Calculated properties

According to rev-vdW-DF2, an ordered monolayer of the thiol C18H38S (R-SH → RS* + ½ H2, R = octadecyl) on bare (100)-oriented copper surface (areal density 5.26 nm⁻², 2-molecule supercell) (remark: this kind of calculation missed its lab check; without the metal adatoms that real thiolates bind) has a d_SAM (top uncoated-surface atom to top adsorbate atom, excl. H) of 21.8 Å.